Computed values

According to r²SCAN, Co2NdSi2(103) (space group I4/mmm, no. 139) (nonmagnetic calculation) has a vacuum work function of 3.86 eV.

At the r²SCAN level, the (001) surface of CaNi2In2 (space group C2/m) (no spin) shows a vacuum work function of 3.97 eV.

According to r²SCAN, Ru3Mn(0001) (space group P6_3/mmc, no. 194) has a vacuum work function of 4.80 eV.

According to r²SCAN, Zr2HfP(210) (space group P4_2/n, no. 86) has a vacuum work function of 3.48 eV.

At the r²SCAN level, Nb9Cr3S16(001) (space group C2/m, no. 12) shows a vacuum work function of 4.35 eV.

According to r²SCAN+rVV10, Cu2CaBa2Si2(001) (space group Immm, no. 71) has a vacuum work function of 1.98 eV.

According to r²SCAN, the (201) surface of Pt2AuAl (space group P4/mbm) has a vacuum work function of 5.26 eV.

At the r²SCAN level, the (112) surface of Sc3Ag2Zn2 (space group Immm) shows a vacuum work function of 3.67 eV.

At the PBEsol level, Th3Ca2Ge3(0001) (space group P6_3/mcm, no. 193) shows a vacuum work function of 2.41 eV.

According to r²SCAN, GaFe2B2(001) (space group I4_1/amd, no. 141) has a vacuum work function of 4.79 eV.

According to r²SCAN, the (100) surface of CoAl3 (space group Pnma) (no spin) has a vacuum work function of 4.33 eV.

At the r²SCAN level, ScLuAs2(10-14) (space group R-3m, no. 166) shows a vacuum work function of 4.23 eV.

At the r²SCAN level, GaNi2Si2(116) (space group I4/mmm, no. 139) (nonmagnetic calculation) shows a vacuum work function of 4.56 eV.

At the r²SCAN level, magnesium monoxide(10-12) (space group P6_3/mmc, no. 194) shows a vacuum work function of 4.15 eV. When MgO (Fm-3m) is measured, the work function is 4.7 eV.

According to r²SCAN, the (11-22) surface of Hf2Mo3N6 (space group P63/mcm) has a vacuum work function of 4.24 eV.

According to r²SCAN, Pt3Ni5(114) (space group Immm, no. 71) has a vacuum work function of 4.97 eV.